Computed values

AlMo2N4W [Cm, No. 8] | PBE | average DOS within approximately ±0.2 eV of the Fermi level: 0.361 states/eV per atom
ordered Ta0.75Nb0.25W0.25Mo0.75 [Cmm2, No. 35] | PBE | average DOS within approximately ±0.2 eV of the Fermi level: 0.706 states/eV per atom
Zr [Fm-3m] | PBE | average DOS within approximately ±0.2 eV of the Fermi level: 1.516 states/eV per atom | average Fermi velocity: 4.780 10⁵ m/s | isotropically averaged Drude plasma energy: 6.547 eV | ρ × λ (directional average): 5.918 10⁻¹⁶ Ω m² | energy relative to hcp: 39.96 meV/atom
GeS2Zn [P4/nmm, No. 129], 2 GPa | rVV10 | average DOS within approximately ±0.2 eV of the Fermi level: 0.246 states/eV per atom
CrMoN2 [P-3m1], -3% biaxial strain in the (10-10) plane | PBEsol (remark: doubtful) | average DOS within approximately ±0.2 eV of the Fermi level: 0.658 states/eV per atom | average Fermi velocity: 4.325 10⁵ m/s
ordered Al0.5In0.5ZrN2 [Cmmm, No. 65] | PBEsol | average DOS within approximately ±0.2 eV of the Fermi level: 0.261 states/eV per atom
V2CrFe [P4/mmm] | TPSS | average DOS within approximately ±0.2 eV of the Fermi level: 0.531 states/eV per atom | average Fermi velocity: 2.640 10⁵ m/s
AgRu3 [Pm-3m, No. 221], in the Ru3Rh lattice | r2SCAN | average DOS within approximately ±0.2 eV of the Fermi level: 0.930 states/eV per atom | average Fermi velocity: 4.685 10⁵ m/s | spin polarisation near the Fermi level: 3.41 % | highest spin moment of any atom: 0.955 μ_B
iron palladium [R-3m, No. 166], (10-10) biaxial strain, ε = -2% | LDA | average DOS within approximately ±0.2 eV of the Fermi level: 0.812 states/eV per atom | average Fermi velocity: 3.990 10⁵ m/s | spin polarisation near the Fermi level: -65.70 % | highest spin moment of any atom: 2.762 μ_B | strain-induced change in total energy: 12.09 meV/atom | avg. in-plane stress (+ = tension): -7.614 GPa; vs lab value: unstrained FePd (CuAu type, P4/mmm): ordered moment 2.9 μB (for Fe, ordered state)
Ga2Ge2Se5 [P-3m1, No. 164] | PBE | average DOS within approximately ±0.2 eV of the Fermi level: 0.174 states/eV per atom
TaNbSe5 [Pm], on the lattice of TaNbS5 | LDA | average DOS within approximately ±0.2 eV of the Fermi level: 0.488 states/eV per atom
Pd5InAs [P4/mmm] | WC | average DOS within approximately ±0.2 eV of the Fermi level: 0.178 states/eV per atom
CsI3Tl [Pm-3m, No. 221] | PBE+D3(BJ) | average DOS within approximately ±0.2 eV of the Fermi level: 0.270 states/eV per atom
face-centered cubic copper | rSCAN | average DOS within approximately ±0.2 eV of the Fermi level: 0.290 states/eV per atom | average Fermi velocity: 11.44 10⁵ m/s
molybdenum monoarsenide [I4_1md, No. 109], (001) biaxial strain, ε = -1% | PBE | average DOS within approximately ±0.2 eV of the Fermi level: 0.717 states/eV per atom | average Fermi velocity: 3.282 10⁵ m/s | strain-induced change in total energy: 3.093 meV/atom | avg. in-plane stress (+ = tension): -3.026 GPa
WMoN2 [P3m1], -4.5% biaxial strain in the (0001) plane, other dimensions held | PBE | average DOS within approximately ±0.2 eV of the Fermi level: 0.329 states/eV per atom | strain-induced change in total energy: 124.5 meV/atom | avg. in-plane stress (+ = tension): -48.20 GPa